amorphous indium gallium zinc oxide with an atomic ratio of In:Ga:Zn = 5:1:6, In atom (with a share of the trapped electrons; neighbours O at 2.12, 2.12 and 2.20 Å; nearest metal In at 2.79 Å; 2.3 Å from the defect) at an O vacancy holding one H (charge -1; as H on metal; the missing O was bonded to 2 In and 2 Zn; nearest metals Zn at 2.0 Å, Zn at 2.1 Å, In at 2.1 Å, In at 2.3 Å and In at 3.7 Å); HSE06 ΔSCF on r2SCAN geometries (remark: not checked against measurements; a learned potential made the glass; metals trap two of the electrons, and in HSE06 such forms are almost never as stable as charge +1; includes a lasting rearrangement of the glass; without the cell's charged background, about 0.2 eV higher per unit of positive charge); XPS chemical shift ΔEb of the In 3d level relative to its mean in the defect-free film: -0.05 eV
indium gallium oxide (amorphous, 3 In per 1 Ga), In atom (with a share of the trapped electrons; neighbours O at 2.08, 2.10, 2.19, 2.27 and 2.38 Å; nearest metal In at 3.05 Å; 5.49 Å from the defect) at interstitial H (charge -1; as a hydroxyl; nearest metals In at 2.6 Å, Ga at 2.6 Å, In at 2.8 Å, In at 2.8 Å and In at 3.1 Å); r2SCAN ΔSCF (remark: not checked against measurements; a learned potential made the glass; it may ionize in a larger cell; metals trap two of the electrons, and in HSE06 such forms are almost never as stable as charge +1; includes a lasting rearrangement of the glass; without the cell's charged background, about 0.2 eV higher per unit of positive charge); XPS chemical shift ΔEb of the In 3d level relative to its mean in the defect-free film: -0.80 eV
am-InGaZnO4, In atom (with a share of the trapped electrons; neighbours O at 2.11, 2.11, 2.13 and 2.28 Å; nearest metal In at 3.11 Å; 2.1 Å from the defect) at an O vacancy (charge 0; the missing O was bonded to 2 In, 1 Ga and 1 Zn; nearest metals In at 1.9 Å, Zn at 2.0 Å, Ga at 2.0 Å, In at 2.1 Å and Zn at 3.3 Å); HSE06 ΔSCF on r2SCAN geometries (remark: not checked against measurements; a learned potential made the glass); XPS chemical shift ΔEb of the In 3d level relative to its mean in the defect-free film: -0.20 eV
amorphous indium gallium zinc oxide with an atomic ratio of In:Ga:Zn = 2:1:1, In atom (with a share of the trapped electrons; neighbours O at 2.11, 2.18, 2.26 and 2.40 Å; nearest metal In at 3.18 Å; 1.63 Å from the defect) at an O vacancy (charge 0; the missing O was bonded to 2 In and 1 Ga; nearest metals In at 1.6 Å, In at 1.8 Å, In at 2.7 Å, Ga at 2.8 Å and Ga at 3.4 Å); r2SCAN ΔSCF (remark: not checked against measurements; a learned potential made the glass); XPS chemical shift ΔEb of the In 3d level relative to its mean in the defect-free film: -0.21 eV
amorphous indium gallium zinc oxide with an atomic ratio of In:Ga:Zn = 2:2:1, In atom (with a share of the trapped electrons; neighbours O at 2.15, 2.18, 2.27, 2.31 and 2.39 Å; nearest metal In at 2.83 Å; 2.74 Å from the defect) at interstitial H (charge -1; as a hydroxyl; nearest metals Ga at 2.4 Å, In at 2.6 Å, In at 2.7 Å, In at 3.2 Å and In at 3.2 Å); HSE06 ΔSCF on r2SCAN geometries (remark: not checked against measurements; a learned potential made the glass; metals trap two of the electrons, and in HSE06 such forms are almost never as stable as charge +1; includes a lasting rearrangement of the glass; without the cell's charged background, about 0.2 eV higher per unit of positive charge); XPS chemical shift ΔEb of the In 3d level relative to its mean in the defect-free film: -0.46 eV
amorphous In-Ga-Zn oxide (In:Ga:Zn = 5:1:3), metal with a share of the trapped electrons at an O vacancy holding one H (charge -1; with two electrons trapped on metals); r2SCAN ΔSCF (remark: not checked against measurements; a learned potential made the glass; without the cell's charged background, about 0.2 eV higher per unit of positive charge; most sites may ionize in a larger cell; most sites are probably less stable than at charge +1); In 3d ⟨ΔEb⟩ over 10 In sites (zero at the mean In binding energy of the film without defects): -0.39 eV; In 3d XPS binding-energy shift from the element's average in the defect-free film (lowest of 10 sites occupied by In): -0.66 eV; Eb(In 3d, highest of 10 In sites) − Eb(In 3d, defect-free film mean): -0.10 eV; In 3d core-level shift (CLS) averaged over the 3 sites with 4 O as bonded neighbours and referenced to the mean In binding energy in the defect-free film: -0.41 eV; In 3d core-level shift (CLS) averaged over the 4 sites with 5 O as bonded neighbours and referenced to the mean In binding energy in the defect-free film: -0.43 eV
amorphous indium gallium zinc oxide with an atomic ratio of In:Ga:Zn = 3:1:1, In atom (neighbours O at 2.11, 2.13, 2.16, 2.16, 2.17 and 2.33 Å; nearest metal Zn at 3.11 Å; 2.46 Å from the defect) at interstitial H (charge +1; as a hydroxyl; nearest metals In at 2.4 Å, In at 2.5 Å, In at 2.6 Å, Ga at 3.1 Å and In at 3.1 Å); LAK ΔSCF on r2SCAN geometries (remark: not checked against measurements; a learned potential made the glass; without the cell's charged background, about 0.2 eV higher per unit of positive charge); XPS chemical shift ΔEb of the In 3d level relative to its mean in the defect-free film: 0.08 eV
indium gallium oxide (amorphous, 1 In per 2 Ga), In atom (with a share of the trapped electrons; neighbours O at 2.20, 2.20, 2.22 and 2.40 Å; nearest metal Ga at 2.91 Å; 1.76 Å from the defect) at an O vacancy (charge 0; the missing O was bonded to 1 In and 3 Ga; nearest metals In at 1.8 Å, Ga at 1.9 Å, Ga at 2.3 Å, Ga at 2.3 Å and Ga at 3.2 Å); LAK ΔSCF on r2SCAN geometries (remark: not checked against measurements; a learned potential made the glass); XPS chemical shift ΔEb of the In 3d level relative to its mean in the defect-free film: -0.19 eV
amorphous indium gallium zinc oxide with an atomic ratio of In:Ga:Zn = 3:2:1, In atom (neighbours O at 2.14, 2.15, 2.22 and 2.27 Å; H at 1.77 Å; nearest metal Ga at 2.98 Å; 1.77 Å from the defect) at an O vacancy holding one H (charge +1; as H on metal; the missing O was bonded to 2 In and 1 Zn; nearest metals In at 1.9 Å, Zn at 2.3 Å, In at 2.6 Å, Ga at 2.9 Å and Ga at 3.3 Å); HSE06 ΔSCF on r2SCAN geometries (remark: not checked against measurements; a learned potential made the glass; includes a lasting rearrangement of the glass; without the cell's charged background, about 0.2 eV higher per unit of positive charge); XPS chemical shift ΔEb of the In 3d level relative to its mean in the defect-free film: 0.85 eV
amorphous Al2O3 on amorphous InGaZnO4, In atom (bonded to 5 O at 2.16 to 2.38 Å and 1 N at 2.21 Å; bonded to the added N; 1.0 Å into the amorphous InGaZnO4 from the interface) at an O vacancy with added NH (charge 0; 1.2 Å into the amorphous InGaZnO4 from the interface) in a stack; r2SCAN ΔSCF on HSE06 geometries (remark: atoms' shifts narrowly missed their lab check; one small model of the interface); In 3d chemical shift from the average binding energy in the bulk-like region of the amorphous InGaZnO4 in the absence of the defect: -0.23 eV
amorphous indium gallium zinc oxide with an atomic ratio of In:Ga:Zn = 1:3:2, In atom (with a share of the trapped electrons; neighbours O at 2.10, 2.10, 2.16, 2.43 and 2.59 Å; nearest metal Ga at 2.60 Å; 2.71 Å from the defect) at interstitial H (charge -1; as a hydroxyl; nearest metals Zn at 2.4 Å, In at 2.7 Å, Ga at 2.7 Å, Zn at 2.7 Å and In at 2.8 Å); LAK ΔSCF on r2SCAN geometries (remark: not checked against measurements; a learned potential made the glass; metals trap two of the electrons, and in HSE06 such forms are almost never as stable as charge +1; includes a lasting rearrangement of the glass; without the cell's charged background, about 0.2 eV higher per unit of positive charge); XPS chemical shift ΔEb of the In 3d level relative to its mean in the defect-free film: -0.80 eV
bixbyite In2O3, complex of an O self-interstitial and an O self-interstitial, charge 0, atom: In with 7 O at 2.16 to 2.22 Å, 2.2 Å from the defect; r2SCAN ΔSCF (remark: such values missed their lab check, which had only other elements); ΔEB(In 3d) relative to the same site in the perfect lattice: -0.03 eV; In 3d core-level binding energy shift relative to the average over In sites in the perfect crystal: -0.02 eV; initial-state contribution to the In 3d core-level shift relative to the same site in the perfect crystal: -0.09 eV; final-state contribution to the In 3d core-level shift relative to the same site in the perfect crystal: 0.06 eV
amorphous In-Ga-Zn oxide (In:Ga:Zn = 1:1:2), In atom (neighbours O at 2.04, 2.09, 2.14, 2.22 and 2.27 Å; nearest metal Ga at 2.99 Å; 2.83 Å from the defect) at interstitial H (charge +1; as a hydroxyl; nearest metals In at 2.5 Å, In at 2.6 Å, Zn at 2.7 Å, In at 2.8 Å and Zn at 2.8 Å); HSE06 ΔSCF on r2SCAN geometries (remark: not checked against measurements; a learned potential made the glass; without the cell's charged background, about 0.2 eV higher per unit of positive charge); XPS chemical shift ΔEb of the In 3d level relative to its mean in the defect-free film: 0.27 eV
indium gallium oxide (amorphous, 1 In per 1 Ga), In atom (neighbours O at 2.09, 2.15, 2.17 and 2.24 Å; H at 1.90 Å; nearest metal In at 3.21 Å; 1.9 Å from the defect) at an O vacancy holding one H (charge -1; as H on metal; the missing O was bonded to 4 In; nearest metals In at 2.1 Å, In at 2.3 Å, In at 2.3 Å, In at 2.6 Å and Ga at 3.1 Å); LAK ΔSCF on r2SCAN geometries (remark: not checked against measurements; a learned potential made the glass; it may ionize in a larger cell; metals trap two of the electrons, and in HSE06 such forms are almost never as stable as charge +1; without the cell's charged background, about 0.2 eV higher per unit of positive charge); XPS chemical shift ΔEb of the In 3d level relative to its mean in the defect-free film: -0.05 eV
indium gallium oxide (amorphous, 2 In per 1 Ga), nearest metal to an H on metal at interstitial H (charge -1); r2SCAN ΔSCF (remark: not checked against measurements; a learned potential made the glass; without the cell's charged background, about 0.2 eV higher per unit of positive charge; some sites include a lasting rearrangement of the glass; most sites probably have a lower form); In 3d ⟨ΔEb⟩ over 6 In sites (zero at the mean In binding energy of the film without defects): -0.11 eV; In 3d XPS binding-energy shift from the element's average in the defect-free film (lowest of 6 sites occupied by In): -0.68 eV; Eb(In 3d, highest of 6 In sites) − Eb(In 3d, defect-free film mean): 0.46 eV
amorphous In-Ga-Zn oxide (In:Ga:Zn = 1:2:1), In atom (with a share of the trapped electrons; neighbours O at 2.16, 2.16 and 2.17 Å; nearest metal Ga at 2.75 Å; 1.55 Å from the defect) at an O vacancy (charge 0; the missing O was bonded to 1 In and 2 Ga; nearest metals In at 1.6 Å, Ga at 1.7 Å, Ga at 2.1 Å, Ga at 3.5 Å and Ga at 3.7 Å); LAK ΔSCF on r2SCAN geometries (remark: not checked against measurements; a learned potential made the glass); XPS chemical shift ΔEb of the In 3d level relative to its mean in the defect-free film: -0.75 eV
amorphous indium gallium zinc oxide with an atomic ratio of In:Ga:Zn = 4:1:1, In atom (neighbours O at 2.04, 2.07, 2.12, 2.17 and 2.18 Å; nearest metal Zn at 2.98 Å; 2.54 Å from the defect) at interstitial H (charge +1; as a hydroxyl; nearest metals Ga at 2.5 Å, In at 2.5 Å, In at 2.5 Å, Zn at 2.7 Å and In at 3.3 Å); HSE06 ΔSCF on r2SCAN geometries (remark: not checked against measurements; a learned potential made the glass; without the cell's charged background, about 0.2 eV higher per unit of positive charge); XPS chemical shift ΔEb of the In 3d level relative to its mean in the defect-free film: 0.35 eV
amorphous Al2O3 film on amorphous In3GaZn2O8, In atom (bonded to 5 O at 2.10 to 2.20 Å; 0.6 Å into the amorphous Al2O3 from the interface) in a stack; PBEsol ΔSCF on HSE06 geometries (remark: atoms' shifts narrowly missed their lab check; one small model of the interface; includes this model's interface dipole); In 3d binding energy shift relative to the average inside the amorphous In3GaZn2O8: 0.39 eV; In 3d binding-energy shift in the initial-state approximation, referenced to the mean line inside the amorphous In3GaZn2O8 layer: 0.13 eV; screening contribution to the In 3d binding energy shift relative to the average in the amorphous In3GaZn2O8 interior: 0.26 eV
amorphous indium gallium zinc oxide with an atomic ratio of In:Ga:Zn = 10:1:1, In atom (with a share of the trapped electrons; neighbours O at 2.09, 2.10 and 2.17 Å; nearest metal In at 3.01 Å; 1.44 Å from the defect) at an O vacancy (charge 0; the missing O was bonded to 3 In; nearest metals In at 1.4 Å, In at 2.1 Å, In at 2.2 Å, In at 3.2 Å and In at 3.6 Å); r2SCAN ΔSCF (remark: not checked against measurements; a learned potential made the glass); XPS chemical shift ΔEb of the In 3d level relative to its mean in the defect-free film: -0.25 eV
amorphous indium gallium zinc oxide with an atomic ratio of In:Ga:Zn = 2:1:3, In atom (neighbours O at 2.13, 2.13, 2.20, 2.20 and 2.58 Å; H at 1.88 Å; nearest metal In at 3.16 Å; 1.88 Å from the defect) at an O vacancy holding two H (charge 0; as two H on metals; the missing O was bonded to 1 In and 2 Zn; nearest metals Zn at 2.2 Å, In at 2.2 Å, Zn at 2.4 Å, In at 2.9 Å and Zn at 3.2 Å); r2SCAN ΔSCF (remark: not checked against measurements; a learned potential made the glass); XPS chemical shift ΔEb of the In 3d level relative to its mean in the defect-free film: 0.13 eV
indium zinc oxide (amorphous, 1 In per 3 Zn), In atom (neighbours O at 2.16, 2.18, 2.18, 2.20, 2.23 and 2.34 Å; nearest metal Zn at 3.03 Å), defect-free, melt-quenched sample 4; r2SCAN ΔSCF (remark: not checked against measurements; a learned potential made the glass); XPS chemical shift ΔEb of the In 3d level relative to its mean in the defect-free film: -0.04 eV
cassiterite (SnO2), complex of In incorporated on the Sn sublattice and Sb incorporated on the Sn sublattice, charge 0, atom: In with 6 O at 2.11 to 2.19 Å, part of the defect; PBEsol ΔSCF on r2SCAN geometries (remark: such values missed their lab check, which had only other elements); In 3d core-level shift with respect to In_Sn in the -1 charge state: 0.49 eV
amorphous indium gallium zinc oxide with an atomic ratio of In:Ga:Zn = 3:1:2, In atom (with a share of the trapped electrons; neighbours O at 2.15, 2.20, 2.24, 2.25 and 2.27 Å; nearest metal In at 3.13 Å; 1.78 Å from the defect) at an O vacancy (charge 0; the missing O was bonded to 3 In; nearest metals In at 1.8 Å, In at 1.8 Å, In at 2.1 Å, Ga at 3.6 Å and Zn at 3.7 Å); HSE06 ΔSCF on r2SCAN geometries (remark: not checked against measurements; a learned potential made the glass); XPS chemical shift ΔEb of the In 3d level relative to its mean in the defect-free film: -0.10 eV
indium zinc oxide (amorphous, 1 In per 1 Zn), In atom (neighbours O at 2.05, 2.07, 2.09 and 2.10 Å; nearest metal Zn at 3.12 Å; 2.29 Å from the defect) at an O vacancy (charge +2; the missing O was bonded to 2 In and 2 Zn; nearest metals Zn at 2.1 Å, In at 2.3 Å, In at 2.5 Å, Zn at 3.0 Å and Zn at 3.1 Å); HSE06 ΔSCF on r2SCAN geometries (remark: not checked against measurements; a learned potential made the glass; without the cell's charged background, about 0.2 eV higher per unit of positive charge); XPS chemical shift ΔEb of the In 3d level relative to its mean in the defect-free film: 0.42 eV